Simulation summary

SiMe4 adsorbed on bare Al(111), coverage 0.91 per nm², intact; r2SCAN+rVV10 (remark: this method missed its lab check); E$_{ad}$ (negative values indicate attraction to the surface): -0.32 eV
Pt on Si's site with added H near the interface of HfO2/SiO2 on Si0.75Ge0.25(001) strained to Si, 3.1 Å into the Si0.75Ge0.25 from interface 1, the upper (001) face of Si0.75Ge0.25 against SiO2; HSE06 (remark: one site in one model; not checked against measurements); H binding energy (positive if bound) relative to interstitial H 6.6 Å into Si$_{0.75}$Ge$_{0.25}$, Fermi level at the Si$_{0.75}$Ge$_{0.25}$ VBM: 1.02 eV; H binding energy, interstitial reference 6.6 Å into the Si$_{0.75}$Ge$_{0.25}$ (positive = bound), E$_F$ at the Si$_{0.75}$Ge$_{0.25}$ midgap: 1.72 eV; binding energy (positive if bound) relative to interstitial H 6.6 Å into the Si$_{0.75}$Ge$_{0.25}$, Fermi level at the CBM of Si$_{0.75}$Ge$_{0.25}$: 1.42 eV
Sn-O scission by HCl(aq) in Sn(OH)$_3$-OSn(OH)$_2$CH$_3$ (Sn-oxo resist cluster model), reactants plus 3 explicit H2O, preformed etchant complex conc. 1 M, incoming group attaches to the metal first; LC-ωPBE-D3(BJ)/SMD//B3LYP-D4 (remark: this method missed its lab check; the metal has fewer neighbors than in many solids, so may react far more easily than its film; the metal may hold too few waters; ωB97M-V's barriers on metals are below measured ones; forms with a further bridge, which can be much lower, were left out); activation free energy at 25 °C (largest rise from the reactants or any earlier minimum): 34.2 kJ mol⁻¹; log10 of the per-bond transition state theory rate in s⁻¹ at 25 °C with 1 M preformed etchant complex: 6.8
nickel(100) surface [#225], assuming the surface does not reconstruct; PBEsol (remark: not checked against measurements); work function φ: 5.05 eV; vs observed: work function 5.27 eV (fcc, (100) face)
H at an interstitial site in amorphous Ga-Zn oxide (Ga:Zn = 1:5 at. ratio), E$_F$ at the CBM, referenced to ½H$_2$; HSE06 (remark: a learned potential made the glass; not checked against measurements); standard deviation among samples of the formation energy at the energetically most favorable site, charge +1: 0.20 eV
β-Si$_3$N$_4$(0001) surface terminated with 6.0 NH$_2$ and 6.0 NH per nm², band of the N-H stretch of hydrogen-bonded NH2 bonded to Hf and Si (one mode per cell) at the reacting site after the step N-H* + HfBr4 → N-HfBr3* + HBr, cell area 1.5 nm²; r2SCAN+rVV10 (remark: such values missed their lab check in r2SCAN+rVV10; the product may have lower forms; rough for a hydrogen-bonded group); Morse-corrected vibrational frequency: 3048 cm⁻¹
pristine Ir(111) slab, band of the bend of CH bonded to two C, Ir and Ru (the 2nd highest in wavenumber of 3 such; one mode per cell) at the reacting site after the step Ru(EtCp)2 → C14H17Ru* + H* (Ru(EtCp)2 dissociates at a C-H bond of an ethyl's CH3), cell area 1.0 nm²; r2SCAN+rVV10 (remark: not checked against measurements; the product may have lower forms); IR intensity per cell with the field normal to the surface: 0.4 km/mol
amorphous HfO$_2$ with 6.7 OH/nm², reaction O-Hf(C5H5)(NMe2)2* + H2O → O-Hf(C5H5)(NMe2)(OH)* + HNMe2 (co-reactant's ligand exchange; following O-H* + HfCp(NMe2)3 → O-Hf(C5H5)(NMe2)2* + HNMe2; the grafted Hf is bonded to one O and one OH of the surface), 1.19 nm² surface cell; transition-state theory on RPBE//r2SCAN+rVV10 (remark: r2SCAN+rVV10 missed its lab check on barriers; a higher saddle may lie on the way; one patch of a glass that a learned potential made; the barrier may be largely the molecule's release from another site); base-10 logarithm of the per-site rate (s⁻¹, per free site) of barrier crossing from the gas at 1 Torr and 100 °C: -0.5; base-10 logarithm of the per-site rate (s⁻¹, per free site) of barrier crossing from the gas at 1 Torr and 200 °C: 0.1; base-10 logarithm of the per-site rate (s⁻¹, per free site) of barrier crossing from the gas at 1 Torr and 300 °C: 0.5; base-10 logarithm of the per-site rate (s⁻¹, per free site) of barrier crossing from the gas at 1 Torr and 400 °C: 0.8; log10 k (s⁻¹) for barrier crossing from the adsorbed state, 100 °C: 7.2; log10 k (s⁻¹) for barrier crossing from the adsorbed state, 200 °C: 8.3
AlN (P63mc) with Se on 2.78% of the N sites (1.3×10²¹ cm⁻³), periodic array of neutral dopants, at the undoped r2SCAN lattice, site symmetry m, no spin-orbit coupling; TASK on r2SCAN geometries (remark: not checked against measurements; one dopant per cell can't show mixed charge states); free carriers per dopant in the host bands: 0.00
bilayer of GaSe-type In2SSe (S-In-In-Se from the bottom) in AbbA CbbC stacking, stacking sequence read from the bottom up, capital letters denote anions; optB86b-vdW (remark: not checked against measurements; sensitive to the choice of valence shells); stacking energy relative to AbbA BaaB: -5.46 meV per unit cell; van der Waals gap (distance between facing atomic planes): 2.930 Å
monoclinic HfO$_2$(001) film on an amorphous SiO$_2$ substrate, Hf atom (bonded to 6 O at 2.04 to 2.17 Å; 2.1 Å from the defect's centre; 1.6 Å into the monoclinic HfO2 from the interface) at an O vacancy (charge +2; 3.4 Å into the monoclinic HfO2 from the interface) in a stack; r2SCAN ΔSCF on HSE06 geometries (remark: atoms' shifts narrowly missed their lab check; one small model of the interface; atoms move off their sites; the defect has rebonded away from its first site; the frozen core made Hf's shifts 21% too large in test molecules); Hf 4f chemical shift relative to the same atom in the absence of the defect: 1.12 eV
decomposition of surface-bound IrCl3 to surface-bound IrCl2 and Cl on Si-terminated IrSi(011) (b < a < c) bearing an Si precoverage of 7.6 per nm², periodic surface cell of 1.57 square nanometres; optB88-vdW//rev-vdW-DF2 (remark: the same calculation in rev-vdW-DF2 missed its lab check on clean surfaces' barriers; no saddle, as the path falls straight to the products); top of the proposed energy profile, with the gas-phase reactant as the zero of energy: -6.36 eV
GaN(10$\bar{1}$0), clean except for one Mg in the nearest like top site not bonded to the site, reaction H* + H* → H2(g) (recombinative desorption) at two bonded surface atoms (Ga-H and N-H), 1.32 nm² surface cell; transition-state theory on r2SCAN+rVV10 (remark: this method missed its lab check on barriers); log10(k/s⁻¹) at 700 °C: 2.0; log10(k/s⁻¹) at 900 °C: 3.9; log10(k/s⁻¹) at 1100 °C: 5.4
amorphous 1:3:6 indium-gallium-zinc oxide, O atom (bonded to 1 In, 1 Ga and 2 Zn; 3.94 Å from the defect) at interstitial H (charge -1; as H on metal; nearest metals Zn at 1.7 Å, Zn at 1.7 Å, Zn at 3.1 Å, Zn at 3.1 Å and Zn at 3.3 Å); r2SCAN (remark: not checked against measurements; a learned potential made the glass; usually not the lowest form at this charge; without the cell's charged background, about 0.2 eV higher per unit of positive charge; with the core hole its sign may differ); O 1s binding energy shift in the initial-state approximation, relative to the O mean in the pristine film: 0.12 eV; initial-state O 1s core-level shift (CLS) from the same atom's binding energy in the pristine structure: 0.01 eV
isolated W adatom on Cu(111) with 25% Al in the top layer; transition-state theory on RPBE with r2SCAN+rVV10's prefactor (remark: not checked against measurements; functionals disagree on its spin; the added element's arrangement is assumed); jump rate per path along the easiest diffusion direction at 25 °C: 1.4e+10 s⁻¹; jump rate per path along the easiest diffusion direction at 100 °C: 3.5e+10 s⁻¹
hydrogenation of hfac* by NH$_3$* to hfacH* and NH$_2$* on Rh(100), Hhfac: hexafluoroacetylacetone (enol), hfac: hexafluoroacetylacetonate; r2SCAN+rVV10//rev-vdW-DF2 (remark: the same calculation in rev-vdW-DF2 missed its lab check; a lower minimum lies just before the saddle); transition-state energy relative to the separately adsorbed reactants: 0.71 eV
gaseous TeCl(NHtBu), name: (tert-butylamido)chlorotellurium; G0W0@ωB97X-D3(BJ)//ωB97X-D3(BJ) (remark: not checked against measurements); IE of occupied level 8, numbered from the top with degenerate levels merged: 13.2 eV; IE of occupied level 9, numbered from the top with degenerate levels merged: 13.4 eV; IE of occupied level 10, numbered from the top with degenerate levels merged: 13.7 eV; IE of occupied level 11, numbered from the top with degenerate levels merged: 14.2 eV; IE of occupied level 12, numbered from the top with degenerate levels merged: 14.6 eV; IE of occupied level 13, numbered from the top with degenerate levels merged: 15.5 eV
carbon [#227], chlorine substitutional (Cl$_\text{C}$), μ$_{tot}$(q = +1) = 2 μB, μ$_{tot}$(q = 0) = 3 μB; HSE06 (remark: the spin is unsure; such values missed their lab check); photoluminescence linewidth at 0 K for recombination of a conduction-band electron with the defect in charge state +1: 0.49 eV
single WS$_2$ sheet, one impact of a neutral 15 eV Ar atom, incidence along the surface normal, lateral distance 0.49 Å to an S at the top and 1.42 Å to a W 1.6 Å below the top, slab temperature 0 K; r2SCAN molecular dynamics (remark: one trajectory, not a mean); kinetic energy of the retained atoms at the end of the 604 fs run: 2.97 eV; increase in potential energy at the end of the 604 fs run: 4.44 eV; heat carried away to the surrounding material via damping during the entire 604 fs simulation: 1.82 eV
hydroxylated α-cristobalite SiO$_2$(101) (single silanols, 4.9 OH/nm²), reaction O-Hf(C5H5)(NMe2)2* + O → O-HfO(C5H5)(NMe2)* + NMe2 (ligand's substitution by a radical; following O-H* + HfCp(NMe2)3 → O-Hf(C5H5)(NMe2)2* + HNMe2; the grafted Hf is bonded to one O of the surface), 1.63 nm² supercell; RPBE//r2SCAN+rVV10 (remark: not checked against measurements); energy of the separated products relative to the separated reactants: -2.96 eV
Si(CH$_3$)(OH)$_2$-OH + H2O reaction (aqueous, H$_3$PO$_4$-assisted, Si-O cleavage, low-k OSG cluster model), 3 additional explicit water molecules, 1 M etchant, direct pathway without an adduct, not the lowest path found; r2SCAN-D4/SMD//B3LYP-D4 (remark: this method missed its lab check); activation free energy at 25 °C (largest rise from the reactants or any earlier minimum): 79.3 kJ mol⁻¹
As2Se3 [C2/m], Ir on As's site, on the 4i site with 6 Se neighbours at a mean 2.68 Å; r2SCAN+rVV10; Q$_{Bader}$(Ir), q = 0: 0.29 e
amorphous In-Ga-Zn oxide (In:Ga:Zn = 2:1:2), 14 O atoms (those within 4 Å of the defect) at an O vacancy (charge 0; the missing O was bonded to 2 Ga and 1 Zn; nearest metals Ga at 1.3 Å, Zn at 1.9 Å, Ga at 2.7 Å, Zn at 2.8 Å and In at 3.4 Å); r2SCAN (remark: not checked against measurements; a learned potential made the glass; includes a lasting rearrangement of the glass); mean initial-state O 1s core-level shift (CLS) in binding energy vs. the same atoms without the defect: 0.04 eV
amorphous form of Ga$_2$O$_3$, O atom (neighbours Ga at 1.84 Å (which has 4 O), Ga at 1.87 Å (4 O), Ga at 1.94 Å (4 O)), quenched, defect-free, sample ID 7, 1 eV broadening applied, energy calibrant: measured ZnO peak; r2SCAN with a full core hole (remark: such values missed their lab check; a learned potential made the glass); O K-edge absorption threshold (taken at a cross-section of 0.25 Mb): 533.26 eV; centroid energy of the O K-edge absorption spectrum between 528 and 548 eV: 538.89 eV; O K-edge XAS peak position (1st of 2 peaks): 534.7 eV; O K-edge absorption peak energy (2nd of 2 peaks): 543.5 eV
Ni(iPr-amd)2 adsorbed on Ni/Si-terminated NiSi(111) precovered with 7.8 Ni per nm², 1.54 nm² cell, iPr-amd: N,N'-diisopropylacetamidinate; RPBE//rev-vdW-DF2 (remark: the same calculation in rev-vdW-DF2 missed its lab check on clean surfaces; the surface itself rearranges; close to its periodic image, so may depend on the cell's size); adsorption energy, with more negative values meaning stronger binding: -0.52 eV
individual nickel atom adsorbed on Si(111) whose outermost atoms are each terminated by one fluorine atom; transition-state theory on rev-vdW-DF2 with r2SCAN+rVV10's prefactor (remark: the same calculation in r2SCAN+rVV10 missed its lab check on barriers; it lies within the top layers, so is no ordinary adatom; the saddle lies beneath the surface; an idealized termination); jump rate per path along the easiest diffusion direction at 25 °C: 4.9e+09 s⁻¹; jump rate per path along the easiest diffusion direction at 100 °C: 2e+10 s⁻¹; jump rate per path along the easiest diffusion direction at 250 °C: 9.6e+10 s⁻¹; jump rate per path along the easiest diffusion direction at 400 °C: 2.3e+11 s⁻¹
zinc blende indium(III) phosphide, vacancy–silicon defect pair (V$_\text{In}$–Si$_\text{In}$), charge -1, C1 symmetry, local vibrational mode: the 5th highest of 7, mostly of atoms other than the defect's Si, in a phonon gap; r2SCAN (remark: its lab check passed, but had no case like this; a nearby empty level may soften the modes too much); ²⁸Si→³⁰Si isotope shift of the harmonic frequency for the defect's Si atom: -0.6 cm⁻¹
reactant complex of the gas-phase insertion Co(tmeda)Cl2 + SiF2 → Co(SiClF2)(tmeda)Cl, quartet; tmeda: tetramethylethylenediamine; PW6B95-D3(BJ)//ωB97X-D3(BJ) (remark: not checked against measurements); enthalpy relative to the separated reactants at 298 K: -59.2 kJ mol⁻¹
Ge vacancy near the SiO$_2$/Si$_{0.75}$Ge$_{0.25}$(110) interface (Si$_{0.75}$Ge$_{0.25}$ strained to Si), 2.8 Å into the Si0.75Ge0.25 from interface 1, at a site bonded to 4 Si, Fermi level at the VBM of Si0.75Ge0.25, against Ge; r2SCAN (remark: one site in one model; not checked against measurements); E$_f$ (q = -1): 4.08 eV
a-Ga-Zn-O (cation ratio Ga:Zn = 1:2), Zn atom (bonded to 4 O; 3.24 Å from the defect) at an O vacancy with one H 4.0 Å away (charge -1; as H on metal; the missing O was bonded to 1 Ga and 2 Zn; the metals nearest to the vacant site are Zn at 1.4 Å, Zn at 1.7 Å, Ga at 2.1 Å, Ga at 3.1 Å and Zn at 3.2 Å); HSE06 on r2SCAN geometries (remark: such values missed their lab check; a learned potential made the glass; metals trap two of the electrons, and in HSE06 such forms are almost never as stable as charge +1); ⁶⁷Zn quadrupole coupling constant (C_Q): -22.3 MHz
amorphous 2:1:3 indium-gallium-zinc oxide, O atom (bonded to 1 In, 1 Ga and 1 Zn; 1.89 Å from the defect) at interstitial H (charge +1; as a hydroxyl; nearest metals Zn at 2.4 Å, Zn at 2.5 Å, Zn at 2.6 Å, Ga at 2.9 Å and Zn at 3.2 Å); r2SCAN (remark: such values missed their lab check; a learned potential made the glass; includes a lasting rearrangement of the glass); ¹⁷O quadrupolar coupling constant C_Q: -3.18 MHz; asymmetry parameter η of the electric field gradient tensor: 0.82
protonolysis reaction Hf(CH$_3$O)$_3$(OH)(g) + H$_2$O(g) → Hf(CH$_3$O)$_2$(OH)$_2$(g) + CH$_3$OH(g); transition-state theory with Eckart tunneling on ωB97M-V//ωB97X-D3(BJ) (remark: this method missed its lab check on rates; overstated, as the saddle lies below the reactants); log10 of the per-collision reaction probability at 100 °C in the high-pressure limit: -3.4; log10 of the per-collision reaction probability at 200 °C in the high-pressure limit: -3.6; log10 of the per-collision reaction probability at 300 °C in the high-pressure limit: -3.7; log10 of the per-collision reaction probability at 400 °C in the high-pressure limit: -3.8